At the r²SCAN level, tetragonal PbIn4Sr6 (P4/mmm) shows a formation energy of -0.6 eV per atom. According to HSE06+D3, rhombohedral MgLu2Se4 (R-3m) has a calculated band gap of 2.6 eV. According to vdW-DF3-opt2, tetragonal AuAgRb (P4/nmm) has a net magnetic moment of 0.0 μB per atom. At the a learned potential, harmonic, on a structure that the potential relaxed and DFT didn't level, orthorhombic CaSrSi (Pnma) (element: Sr) shows a lowest optical phonon at Γ (negative if imaginary) by a learned potential of 57 cm⁻¹, a highest phonon at Γ without the LO shift by a learned potential of 249 cm⁻¹, a lowest phonon among the waves that double the cell (negative if imaginary) by a learned potential of 39 cm⁻¹, a most imaginary phonon (negative, or 0 if there is none) by a learned potential of 0 cm⁻¹, a top of the phonon spectrum by a learned potential of 268 cm⁻¹ and a mean phonon frequency by a learned potential of 152 cm⁻¹. According to r²SCAN, RbPt4Si3 (P4/mmm) has a resistivity at 300 K of 20 μΩ cm. At the r²SCAN level, tetragonal In2Tl2Ba (I4/mmm) shows a volume of 32 Å³ per atom. According to r²SCAN, cubic AuNb3 (Pm-3n) (remark: the magnetic order is undecided) has a net magnetic moment of 0.2 μB per atom. Experiment gives TaYO4 (M' monoclinic, P2/c) a density of 7.55 g/cm³ (lightly doped phosphor). At the r²SCAN level, M'-TaYO4 (P2/c) shows a density of 7.53 g/cm³, an energy above competing phases of -67 meV/atom and a cohesive energy of 7.47 eV/atom.